First-principles data

Task: estimate the DFT-PBEsol result for the (100) Ge5Si3C2 surface (#44) (slab thickness = 5.4 Å) (remark: doubtful: the cells may differ in a second way, such as a distortion that only some of them made, so their differences needn't come from the stated change).
Answer: work function 4.75 eV

Q: What does HSE12 give for a (001) film of TaNb2 (about 10 Å thick, with Hf for the outermost Nb)?
A: The work function is 3.30 eV.